We ran r2SCAN on an O atom (bonded to 2 In, 1 Ga and 1 Zn; 3.74 Å from the defect) at interstitial H (charge +1; as a hydroxyl; nearest metals In at 2.5 Å, In at 2.7 Å, In at 2.7 Å, Ga at 2.7 Å and Ga at 2.8 Å) in InGaZnO4 in the amorphous state (remark: such values missed their lab check; a learned potential made the glass) and found that its ¹⁷O quadrupole coupling C_Q (eQV_zz/h) is 1.79 MHz and its η (EFG) is 0.43.